We ran r2SCAN+rVV10 on cubic TiRu(110) grown on monoclinic SrBiO3(10-1) and found that its d_min (film–substrate) is 1.95 angstrom and its interfacial dipole energy is 1.16 eV.
We ran r2SCAN+rVV10 with HSE06 band edges on CrVO4-type indium vanadate (001) contacted by body-centered cubic molybdenum(110) (remark: this method failed a lab check: a barrier's change between two metals on one substrate) and found that its n-SBH is 0.67 eV and its p-SBH is 3.98 eV.